Simulation summary

CsCuCdS2 (Cmme), in the CsCuCdSe2 lattice by PBEsol -> computed lowest direct bandgap 1.949 eV
MoN2 (P6_3/mmc), +2.4% [1-100] uniaxial strain, lateral dimensions fixed by HSE06 -> computed lowest direct bandgap 1.473 eV
InGa5N6 (P3m1) by HSE06 -> computed lowest direct bandgap 1.990 eV
Ga2AlAs3 (P3m1), +3.6% biaxial strain in the (0001) plane, other dimensions held by WC -> computed lowest direct bandgap 0.176 eV
HgTl2PbCl4 (C2/m) by HSE06 -> computed lowest direct bandgap 3.393 eV, direction-averaged hole mass mh (harmonic mean) 0.600 m0
Mg2Hg4Se5S (Cm), +1.5% biaxial strain in (100), no Poisson relaxation by HSE06 -> computed lowest direct bandgap 1.042 eV, strain energy Es 4.319 meV/atom, average in-plane stress (tensile positive) 1.612 GPa
GeTiO3 (R-3) by r²SCAN -> computed lowest direct bandgap 1.754 eV
CaY2TiO6 (R3), in the CaIn2TiO6 lattice by evGW@r2SCAN -> computed lowest direct bandgap 7.221 eV